With HSE06, we obtain for Y4PtGa3 (Imm2) (external pressure of 0.5 GPa) a D(E) averaged from about 0.2 eV below to about 0.2 eV above EF of 0.449 states/eV per atom.
Calculations on monoclinic tetrathiafulvalene (C6H4S4) with PET-MAD-S 1.6+D3(BJ) (machine-learned potential) yield a lowest optical phonon frequency at Γ (imaginary shown as negative) of 33.62 1/cm.
Calculations on CdCu2I4 (I-42m) with MS0 yield a me* of 0.26 m_e.
With r²SCAN, we obtain for NpRh2Ge2 (I4/mmm) a D(E) averaged from about 0.2 eV below to about 0.2 eV above EF of 0.570 states/eV per atom, a spin polarization near the Fermi level of 26.15 % and a largest local magnetic moment (spin contribution) of 3.898 μ_B.
Calculations on Y3Sc2Ga2N7 (I4/mmm) with TM yield a calculated energy gap of 0.27 eV.
Calculations on Co2AlPb2 (P-3m1) with LDA yield a c33 of 55.14 GPa, a c44 of 8.33 GPa and an isotropic Poisson ratio (VRH) of 0.351.
Calculations on Al7As5Sb2 (R3m) with GGA-PBEsol yield a volume per atom of 24.7 Å³ per atom.
With HSE06, we obtain for CoCr2Se4 (C2/m) ((001) in-plane biaxial strain of +1.5%) a D(E) averaged from about 0.2 eV below to about 0.2 eV above EF of 0.208 states/eV per atom, a spin polarization near the Fermi level of 82.59 % and a largest local magnetic moment (spin contribution) of 3.149 μ_B.
Calculations on PNO (Cc) with AM05 yield a me* of 0.99 m_e.
With GGA-PBEsol, we obtain for Fe7Mn (Pmmm) a lowest optical phonon frequency at Γ (imaginary shown as negative) of 121.7 1/cm.
With r²SCAN, we obtain for CaSiBr6 (R-3) a me* of 2.25 m_e.
With HSE12s, we obtain for Gd3AlO (P-4m2) (external pressure of 1.5 GPa) a volume per atom of 21.7 Å³ per atom.